Computed values

Compound & Space group & lab value & Method & Result \\
\hline
NaBa₂PuO₆ & Fm-3m & - & hybrid DFT (HSE06) & calculated minimum direct energy gap 3.50 eV \\
Sr₂InGaSe₅ & Cmc2₁ & - & r2SCAN+rVV10 & calculated minimum direct energy gap 1.68 eV \\
Ca2PbSnS4 & P2/m & - & hybrid DFT (HSE06) & calculated minimum direct energy gap 2.04 eV; bandgap calculated with spin–orbit coupling (SOC) 1.81 eV; calculated lowest direct energy gap with spin–orbit effects 1.81 eV \\
PtS2 & R-3m & PtS2 (P-3m1): band gap 0.95 eV & hybrid DFT (HSE06) & calculated minimum direct energy gap 1.82 eV; bandgap calculated with spin–orbit coupling (SOC) 1.56 eV; calculated lowest direct energy gap with spin–orbit effects 1.88 eV \\